Computed values

Q: What does HSE06 give for AuTeCl (P2₁/c, monoclinic)?
A: The calculated Eg is 1.44 eV.

Q: What does r2SCAN+rVV10 give for K₄TeO₅ (I4, tetragonal)?
A: The magnetization M is 0.00 μB per atom.

Q: What does PBE give for Na₂Nb₃B₁₀ (R3̄m, rhombohedral)?
A: The shear modulus is 114 GPa and the E is 274 GPa.

Q: What does r2SCAN+rVV10 give for Cs₂PbCl₂F₄ (I4/mmm, tetragonal)?
A: The V/N is 23.3 Å³ per atom.